Calculated properties

We ran r²SCAN+rVV10 on polar orthorhombic (Pca21) ZrO2 with Si on 3.12% of the cation sites and Ce on 3.12% of the cation sites (stress-free, one quasi-random Zr30SiCeO64 cell) and found that its effective coordination number of Si is 5.4, its mean bond length of Si is 1.825 Å, its effective coordination number of Zr is 6.6, its mean bond length of Zr is 2.140 Å, its effective coordination number of Ce is 6.7 and its mean bond length of Ce is 2.259 Å.

When Zn/Si co-doped zinc-blende Al0.67Sc0.33N (8.33% Zn and 8.33% Si, as fractions of cation sites) (stress-free, one quasi-random Al24Sc16Si4Zn4N48 cell) is calculated with r²SCAN+rVV10, the effective coordination number of Si is 3.9, the mean bond length of Si is 1.777 Å, the effective coordination number of N is 3.6 and the mean bond length of N is 1.932 Å.

When orthorhombic antipolar HfO2 (space group No. 61, Pbca) containing silicon on 3.12% and cerium on 3.12% of its cation sites (stress-free, one quasi-random Hf30SiCeO64 cell) is calculated with r²SCAN+rVV10, the effective coordination number of Si is 4.7, the mean bond length of Si is 1.770 Å, the effective coordination number of Hf is 6.8, the mean bond length of Hf is 2.133 Å, the effective coordination number of Ce is 6.7 and the mean bond length of Ce is 2.252 Å.